Calculated properties

wurtzite GaN (P63mc), B on Ga's site next to Fe on Ga's site, charge -1, spin 2, about C1 symmetry, nucleus: Ga with 4 N at 1.92 to 1.96 Å, 3.18 Å from the atom with the most spin; DD-PBE0 on HSE06 geometries (remark: the isotropic part lacks core polarization); isotropic hyperfine parameter a(⁶⁹Ga) 9.07 MHz; dipolar hyperfine coupling T(⁶⁹Ga) (A∥ = A_iso + 2T) 0.71 MHz